First-principles data

LDA on r2SCAN+rVV10 geometries gives a free-standing (101) slab of tetragonal (P42/nmc) HfO<sub>2</sub> with 6 cation layers (indexed on a 3.6 × 3.6 × 5.2 Å cell, with 2 H2O taken up on each face, doped with 2 Y for Hf and 1 O vacancy per 45 Å² cell, dopants in the second cation layer at the face with the lower vacuum level before doping) (remark: not checked against measurements) an energy to dissolve bixbyite Y<sub>2</sub>O<sub>3</sub> in the host and precipitate monoclinic HfO<sub>2</sub> of -0.383 eV per Y.